Within one-shot HSE06 on r2SCAN+rVV10 orbitals and geometries, an isolated slab with 6 metal-atom layers built from bulk antipolar Pbca HfO2 in the (001) orientation (orientation given for a 10.0 × 5.2 × 5.0 Å bulk cell, uncapped, gadolinium doping in the outermost cation plane, 2 Gd in place of Hf with 1 oxygen vacancy per 52 Å² cell) (remark: the same calculation in r2SCAN+rVV10 missed its lab check; includes a rearrangement of a face with the dopants in the middle) is found to have a segregation energy from the film's middle (negative if favorable) of -0.636 eV per Gd.